reaction Al(CH3)3Cl* + Ir(CO)3* → Ir(CH3)(CO)3* + Al(CH3)2Cl* on the Al/Ir-terminated IrAl(110) surface by optB88-vdW//rev-vdW-DF2 (remark: the same calculation in rev-vdW-DF2 missed its lab check; only an estimate, as no saddle converged) => activation barrier with respect to the separately adsorbed reactants 1.10 eV
TiAl3 (I4/mmm), Ir on Al's site, the lowest of the inequivalent sites by PBEsol on r²SCAN geometries (remark: not checked against measurements) => defect formation energy of dissolved Ir, chemical potentials fixed by bulk Ir and bulk Al -0.33 eV
pristine Ru(0001), reaction Ru(EtCp)2 → C14H17Ru* + H* (by C-H scission; Ru(EtCp)2 = bis(ethylcyclopentadienyl)ruthenium) at a full inhibitor layer of pivalic acid (bound by tBuCOOH → C5H9O2* + ½ H2; 3.8 per nm²), less one molecule per cell,, surface cell area 1.57 nm², p = 10 Pa by transition-state theory on optB88-vdW//r²SCAN+rVV10 (remark: not checked against measurements; a higher saddle may lie on the way; an unconfirmed saddle; assumes that the H is carried off; the inhibitors move aside, over an unknown barrier; with estimated vibrations) => base-10 logarithm of the per-site net rate in s⁻¹ at 150 °C, assuming no competing reactions -2.4, base-10 logarithm of the per-site net rate in s⁻¹ at 250 °C, assuming no competing reactions -2.3, base-10 logarithm of the per-site net rate in s⁻¹ at 350 °C, assuming no competing reactions -2.1
SiC (silicon carbide) (F-43m, no. 216), Na interstitial at the (111) CTB, rotational twin, defect charge q = +1 by DFT-r2SCAN (remark: not checked against measurements) => minimum segregation energy over sites in the planar fault, for the side of the polar fault on which the defect has the lower energy, negative if bound to the fault -1.281 eV
NH3 adsorbed on dried amorphous SiO2, with strained, exposed Si and 1.4 free OH per nm², coverage 0.69 per nm², intact by CCSD(T)-corrected RPA+rSE//r²SCAN+rVV10 (remark: this method missed its lab check; one small patch, and a learned potential made the glass; the surface is metastable, as it has a lower form) => adsorption energy E_ads (negative = exothermic) -1.55 eV
DMAC on Si(111) with every top-layer Si atom capped by one F, molecular adsorption, coverage 0.87 nm⁻² by RPBE-D3//r²SCAN+rVV10 (remark: not checked against measurements; an idealized termination; at best metastable, as a reacted form is lower in r2SCAN+rVV10) => binding energy relative to ½ (Me2AlCl)2 in the gas phase (negative = more stable than the free molecule) 0.33 eV
orthorhombic (oIII, Pca2_1) HfO2 with 6.25% of its oxygen sites left vacant without charge compensation, Hf32O60 cell relaxed to zero stress, spatially uniform P reversal passing through the tetragonal configuration by HSE06 on r²SCAN+rVV10 geometries (remark: not checked against measurements) => polarization switching barrier 67.5 meV per formula unit
interstitial B at the metastable form of the coincidence interface of RuAl(110) with O-terminated α-quartz SiO2(0001), most energetically favourable site, 1 impurity atom per 1.26 nm², cell matching 10:6, misorientation 0°, strain on SiO2 1.1%/-1% by DFT-r2SCAN (remark: an idealized interface, with no sites tried inside the SiO2; the partner has distorted; the clean interface may be only metastable; may not be fully relaxed; the host has moments that may be an artifact; the interface was relaxed in a higher electronic state) => shortest B–Ru interatomic distance involving the solute 2.00 angstrom, shortest B–Al interatomic distance involving the solute 2.25 angstrom, Bader charge of solute B -0.17 e, Voronoi volume of the B solute 15.4 Å^3